non-crystalline In–Ga–Zn oxide with [In]:[Ga]:[Zn] = 3:1:2, H atom (neighbours Zn at 1.71 Å (which has 4 O), In at 1.88 Å (4 O); nearest O at 2.55 and 2.59 Å) at interstitial H (charge -1; as H on metal; nearest metals Zn at 1.7 Å, In at 1.9 Å, In at 2.8 Å, Zn at 3.0 Å and Zn at 3.2 Å)
functional: HSE06 on r²SCAN geometries
remark: such values missed their lab check, which had only other elements; a learned potential made the glass; usually not the lowest form at this charge; includes a lasting rearrangement of the glass
²H quadrupolar coupling constant (C_Q): 0.053 MHz
η_Q: 0.56

amorphous Ga2O3, H atom (neighbours Ga at 1.56 Å (which has 3 O), Ga at 1.97 Å (4 O); nearest O at 2.19 and 2.55 Å) at an O vacancy holding two H (charge 0; as two H on metals; the missing O was bonded to 4 Ga; nearest metals Ga at 1.8 Å, Ga at 2.1 Å, Ga at 2.2 Å, Ga at 2.3 Å and Ga at 3.2 Å)
functional: LAK on r²SCAN geometries
remark: such values missed their lab check, which had only other elements; a learned potential made the glass
²H quadrupolar coupling constant (C_Q): 0.086 MHz
η_Q: 0.31

amorphous InGaZnO4 with a low mass density of 5.24 g cm⁻³, H atom (neighbours In at 1.79 Å (which has 4 O); nearest O at 2.79 and 2.79 Å) at interstitial H (charge -1; as H on metal; nearest metals In at 1.8 Å, In at 2.8 Å, Ga at 3.0 Å, Zn at 3.2 Å and In at 3.3 Å)
functional: LAK on r²SCAN geometries
remark: such values missed their lab check, which had only other elements; a learned potential made the glass; usually not the lowest form at this charge; includes a lasting rearrangement of the glass
²H quadrupolar coupling constant (C_Q): 0.048 MHz
η_Q: 0.15

non-crystalline In–Ga–Zn oxide with [In]:[Ga]:[Zn] = 1:1:4, H atom (neighbours Ga at 1.60 Å (which has 3 O), In at 2.21 Å (5 O); nearest O at 2.56 and 2.66 Å) at an O vacancy holding one H (charge -1; as H on metal; the missing O was bonded to 1 In, 1 Ga and 1 Zn; nearest metals Ga at 2.0 Å, In at 2.1 Å, Zn at 2.4 Å, In at 3.2 Å and Zn at 3.5 Å)
functional: HSE06 on r²SCAN geometries
remark: such values missed their lab check, which had only other elements; a learned potential made the glass; it may ionize in a larger cell; metals trap two of the electrons, and in HSE06 such forms are almost never as stable as charge +1
²H quadrupolar coupling constant (C_Q): 0.063 MHz
η_Q: 0.30